Calculations on Ca4Be3(SeO4)F12 in P1 with DFT-HSE06 yield a calculated least direct gap of 7.47 eV. With DFT-r2SCAN, we obtain for a neutral Bi vacancy in Bi2ThO4S in P2/m (Bi-rich) a defect formation energy of 4.21 eV. Calculations on H at an interstitial site (H(i)) in AlB2-type VB2 in No. 191 with revTPSS (remark: in a cell of 18 atoms) yield a binding energy of one added H atom of -2.22 eV and a volume that one added H atom takes up of 2.5 Å³. Calculations on the (001) surface of Sc3Sb2 in P4/nmm with the study of adsorption in HSE06+D4 (starting from r2SCAN's structures) yield an adsorption energy of O by HSE06+D4 of -0.49 eV. With DFT-r2SCAN, we obtain for Ta2VCo3 intermetallic in No. 194 a shear modulus of 120 GPa and a Young's modulus of 312 GPa. Calculations on PbS3 (lead sulfide) in No. 113 with r2SCAN+rVV10 yield a calculated band gap of 0.83 eV. Calculations on Sr3PdO4 (strontium palladium oxide) in No. 47 with DFT-r2SCAN yield a bulk modulus of 104 GPa. With rev-vdW-DF2, we obtain for Sr4Sm4Ga3AlO16 in No. 99 an energy of formation of -2.98 eV per atom. With DFT-r2SCAN, we obtain for KNb5O8 (potassium niobium oxide) in No. 12 a bulk modulus of 130 GPa. Calculations on PbBi6O8(SO4)3 in No. 2 with DFT-r2SCAN yield a density of 7.95 g/cm³, an energy above competing phases of 25 meV/atom and a cohesive energy of 4.14 eV/atom. With r2SCAN+rVV10, we obtain for Ca2MgCrN4 (calcium magnesium chromium nitride) in No. 82 a net moment of 0.00 μB per atom. Calculations on Pd11Ag24Bi intermetallic in No. 8 with DFT-r2SCAN yield a volume of 16.7 Å³ per atom. Calculations on La2AcNi6B6C3 in No. 69 with DFT-r2SCAN yield a bulk modulus of 169 GPa. Calculations on CeNbO4 in I41/a with r2SCAN+U (remark: the magnetic order is undecided) yield a largest atomic moment of 0.95 μB, a magnetisation of 0.14 T and a lead of parallel spins over the best other order of 0.0 meV per magnetic atom. With DFT-r2SCAN, we obtain for Ta7Nb3C5P6 in No. 10 an energy of formation of -0.79 eV per atom. Calculations on AlNbBr8 in Cmcm with r2SCAN+rVV10 yield a volume of 31.6 Å³ per atom. With DFT-r2SCAN, we obtain for the (001) surface of Ba3SrTi4O12 in I4mm a surface energy of 1.12 J/m². With DFT-HSE06, we obtain for LaYI2Cl4 in No. 155 an energy of formation of -2.25 eV per atom. Calculations on Cs2HgCd2Te4 (cesium mercury cadmium telluride) in No. 72 with r2SCAN+rVV10 yield a calculated band gap of 1.67 eV. With DFT-r2SCAN, we obtain for Fe2TcIn intermetallic in No. 139 (remark: the magnetic order is undecided) a largest atomic moment of 2.77 μB, a magnetisation of 0.87 T, a size of the spin polarisation at Fermi level of 14 % and a lead of parallel spins over the best other order of 0.0 meV per magnetic atom. Calculations on ZnHfN2 in P3m1 with DFT-r2SCAN yield a calculated band gap of 2.64 eV. Calculations on Ag24BiO4(PO4)7 in No. 197 with r2SCANh yield a volume of 13.8 Å³ per atom. Calculations on the (311) surface of Zr6In2N in Fm-3m with DFT-r2SCAN yield a work function of 3.65 eV. Calculations on CsPd2AlGe (cesium palladium aluminum germanide) in No. 129 with r2SCAN+rVV10 yield a states at Fermi level of 0.57 per eV per atom.